Cu8TiPt2 (Cm) was studied in optPBE-vdW, where its D(E) averaged from about 0.4 eV below to about 0.4 eV above EF equals 0.452 states/eV per atom. Within PBEsol, Ca2CuF8 (C2/m) is found to have a heat of formation of -2.6 eV/atom. Within r2SCAN, BaLaNi2As2(11-20) (P-3m1) (8.2 Å thick) is found to have a D(E) averaged from about 0.2 eV below to about 0.2 eV above EF of 0.942 states/eV per atom. Within HSE06, Ta2VN3 (R32) is found to have a volume of 10 Å³/atom. Within r2SCAN, GdPd4In (F-43m) is found to have a heat of formation of -0.7 eV/atom. AgCd2AlSe4(100) (I-42m) (15.0 Å thick) was studied in r2SCAN, where its electron affinity (EA) equals 4.9 eV. Within EAM (force field), Pd2Pt8Ag (C2/m) is found to have a Hill shear modulus of 64.77 GPa, an E_Hill of 180.1 GPa, a largest normal-mode wavenumber at the simulation cell's Brillouin-zone center of 184.7 cm⁻¹, a Poisson's ratio νH in the Hill approximation of 0.390, a polycrystalline longitudinal sound velocity of 4.352 km/s and a transverse elastic wave velocity in the polycrystal of 1.846 km/s. Within HSE06, CuSnSb(11-20) (P3m1) (10.1 Å thick) is found to have a theoretical band-gap energy of 0.0 eV.